| Crystal | Symmetry | Case | Theory | Remark | N↑ − N↓ in the atom's Voronoi cell [electrons] |
|---|---|---|---|---|---|
| diamond cubic Si | - | chromium–germanium complex (Cr_i–Ge_Si), charge +1, spin 5/2, about C2v symmetry, nucleus: Si with 4 Si at 2.35 to 2.36 Å, 4.53 Å from the atom with the most spin, mean of 4 alike | PBEsol on HSE06 geometries | - | 0.011 |
| zinc-blende SiGe | - | interstitial carbon atom, an ordered alloy, charge -1, spin 1/2, about Cs symmetry, nucleus: Si with 4 Ge at 2.40 to 2.49 Å, 5.86 Å from the atom with the most spin | DD-PBE0 on HSE06 geometries | - | 0.047 |
| 4H-SiC | P63mc | B on C's site next to B on Si's site, 4H polytype, charge -1, spin 1/2, on the hexagonal site of Si and the quasi-cubic site of C, about Cs symmetry, nucleus: Si with 4 C at 1.89 to 1.92 Å, 3.05 Å from the atom with the most spin | DD-PBE0 on HSE06 geometries | - | 0.009 |
| α-quartz SiO2 | P3221 | Ag on Si's site, charge 0, spin 1/2, about C2 symmetry, nucleus: Ag with 4 O at 1.89 to 2.05 Å, part of the defect, 2.05 Å from the atom with the most spin | DD-PBE0 on HSE06 geometries | HSE06, which gave the structure, may spread the hole too far | -0.073 |
| monoclinic HfO2 | P2_1/c | interstitial iron atom, charge 0, spin 1, about C1 symmetry, nucleus: Fe with 3 O at 1.96 to 2.04 Å and 4 Hf at 2.55 to 2.75 Å, part of the defect and with the most spin | DD-PBE0 on HSE06 geometries | - | 2.534 |
| HfSiO4 | I4_1/amd | hafnium vacancy defect, charge -1, spin 1/2, about C1 symmetry, nucleus: Hf with 8 O at 2.09 to 2.28 Å, 4.23 Å from the atom with the most spin | PBEsol on HSE06 geometries | this charge is never the stable one | 0.000 |
| β-Si3N4 | - | vacancy–germanium complex (Vac_N–Ge_Si), charge 0, spin 1/2, on the N site with 3 Si at a mean 1.73 Å, about Cs symmetry, nucleus: Si with 3 N at 1.71 to 1.73 Å, 3.25 Å from the atom with the most spin | DD-PBE0 on HSE06 geometries | - | 0.236 |
| HfZrO4 | Pc | interstitial nitrogen atom, polar orthorhombic phase, Hf and Zr in alternate (001) planes, charge -2, spin 1/2, about C1 symmetry, nucleus: Hf with 7 O at 2.06 to 2.35 Å and 1 N at 2.46 Å, 2.46 Å from the atom with the most spin | DD-PBE0 on HSE06 geometries | this charge is never the stable one | 0.034 |